Calculated properties

crystal & symmetry & system & experiment & theory & remark & result \\
\hline
ordered Hf$_{0.5}$Ti$_{0.5}$O & R$\bar{3}$m & - & - & DFT (PBE) & - & near-Fermi-level density of states (DOS, window half-width ≈ 0.2 eV) 0.625 states/eV per atom; average v$_{F}$ 4.012 10⁵ m/s \\
HfMnO$_{6}$Sr$_{2}$ & P4/mmm & -3% [001] uniaxial strain, lateral dimensions fixed & - & DFT (PBE) & not the ground state; doubtful & near-Fermi-level density of states (DOS, window half-width ≈ 0.2 eV) 0.150 states/eV per atom; spin polarization near E$_{F}$ 92.29 %; E$_{strain}$ 13.54 meV per atom \\
Mo$_{2}$Ta$_{2}$W & Fmmm & - & - & rSCAN & - & near-Fermi-level density of states (DOS, window half-width ≈ 0.2 eV) 0.539 states/eV per atom \\
ReTiV & Imma & - & - & DFT (r2SCAN) & - & near-Fermi-level density of states (DOS, window half-width ≈ 0.2 eV) 0.442 states/eV per atom \\
Nb$_{2}$ReTi & P2/m & +2.4% (001) biaxial strain & - & r2SCAN+D3(BJ) & - & near-Fermi-level density of states (DOS, window half-width ≈ 0.2 eV) 0.940 states/eV per atom; E$_{strain}$ 17.89 meV per atom; average in-plane stress (tensile positive) 7.056 GPa \\
FeMnPt$_{6}$ & P4/mmm & - & - & DFT (PBEsol) & - & near-Fermi-level density of states (DOS, window half-width ≈ 0.2 eV) 0.841 states/eV per atom; spin polarization near E$_{F}$ 2.26 %; largest local spin magnetic moment μ$_{spin}$ 3.690 μ_B \\
AlAuSeTe & P4/nmm & -1.5% (001) biaxial strain & - & DFT (r2SCAN) & - & near-Fermi-level density of states (DOS, window half-width ≈ 0.2 eV) 0.200 states/eV per atom \\
Al$_{6}$TiW & Cmmm & - & - & SCAN & - & near-Fermi-level density of states (DOS, window half-width ≈ 0.2 eV) 0.210 states/eV per atom \\
IrRu & Pm$\bar{3}$m & - & - & TPSS & - & near-Fermi-level density of states (DOS, window half-width ≈ 0.2 eV) 1.465 states/eV per atom; average v$_{F}$ 4.224 10⁵ m/s; spin polarization near E$_{F}$ -9.01 %; largest local spin magnetic moment μ$_{spin}$ 0.960 μ_B \\
As$_{2}$BaCu$_{2}$ & I4/mmm & at 20 GPa & - & SCAN & - & near-Fermi-level density of states (DOS, window half-width ≈ 0.2 eV) 0.216 states/eV per atom \\
YSbTe4 & P-6m2 & at 3 GPa & - & rev-vdW-DF2 & - & near-Fermi-level density of states (DOS, window half-width ≈ 0.2 eV) 0.598 states/eV per atom \\
ilmenite FeO$_{3}$Ti & R$\bar{3}$ & - & ordered moment = 4 μB (for Fe, approximate, neutron diffraction) & DFT-LDA & - & near-Fermi-level density of states (DOS, window half-width ≈ 0.2 eV) 0.363 states/eV per atom; spin polarization near E$_{F}$ -100 %; largest local spin magnetic moment μ$_{spin}$ 3.650 μ_B \\
C40 Si$_{2}$Ta & P6$_{4}$22 & uniaxial strain ε = -3% along [1$\bar{1}$00] & - & DFT (PBE) & - & near-Fermi-level density of states (DOS, window half-width ≈ 0.2 eV) 0.365 states/eV per atom \\
N$_{4}$NbTaZr$_{2}$ & Pmm2 & - & - & DFT (PBEsol) & - & near-Fermi-level density of states (DOS, window half-width ≈ 0.2 eV) 0.321 states/eV per atom \\
AgGeF6 & P-1 & - & - & DFT (PBE) & - & near-Fermi-level density of states (DOS, window half-width ≈ 0.2 eV) 0.623 states/eV per atom \\
NiRuSi$_{4}$ & R$\bar{3}$m & - & - & revPBE & - & near-Fermi-level density of states (DOS, window half-width ≈ 0.2 eV) 0.355 states/eV per atom \\